{"formula": "Ba3N2O6W2", "sg": "R-3m, No. 166", "xc": "r²SCAN", "ΔHf [eV/atom]": -2.42}
{"formula": "Gd7Pd3", "sg": "P6_3mc, No. 186", "xc": "GGA-PBE", "total magnetic moment per atom [Bohr magnetons per atom]": 5.30}
{"formula": "LaBiO2Te", "sg": "Pnma", "xc": "HSE", "theoretical direct band gap [eV]": 2.02}
{"formula": "Au2Mn", "sg": "Pnma, No. 62", "xc": "r²SCAN", "min(E_non-FM) − EFM [meV per magnetic atom]": -42.5}